Simulation summary

Q: What does DFT (r2SCAN) give for marcasite FeS2 (space group #58)?
A: The incompressibility is 155 GPa.
Experimentally, it has a bulk modulus of 146.5 GPa (marcasite, 298 K, DAC XRD compression).

Q: What does r2SCAN+rVV10 give for BaAl2Te4 (space group P4/nbm)?
A: The incompressibility is 26 GPa.

Q: What does DFT (r2SCAN) give for trigonal LuSnSbO6 (space group #149)?
A: The incompressibility is 164 GPa.

Q: What does r2SCAN+rVV10 give for monoclinic HgNO3 (space group #4)?
A: The incompressibility is 26 GPa.

Task: estimate the DFT (r2SCAN) result for NiGaSn (space group Pnma).
Answer: incompressibility 102 GPa

Task: estimate the DFT (r2SCAN) result for ilmenite CdSnO3.
Answer: incompressibility 152 GPa
In experiments on CdSnO3 (phase not stated), the bulk modulus is 185 GPa.

Task: estimate the DFT (r2SCAN) result for monoclinic Sc2NiSi (space group #11).
Answer: incompressibility 100 GPa

Q: What does DFT (r2SCAN) give for HfMn2 (space group P63/mmc)?
A: The incompressibility is 93 GPa.

Task: estimate the r2SCAN+rVV10 result for hexagonal RbGaSn (space group #194).
Answer: incompressibility 27 GPa

Task: estimate the DFT (PBEsol) result for hexagonal LiFeAlH6 (space group #173).
Answer: incompressibility 46 GPa

Task: estimate the DFT (r2SCAN) result for tetragonal MnPt4Cu3 (space group #139).
Answer: incompressibility 204 GPa

Q: What does DFT (r2SCAN) give for tetragonal Zn2Fe2OTe3 (space group #115)?
A: The incompressibility is 59 GPa.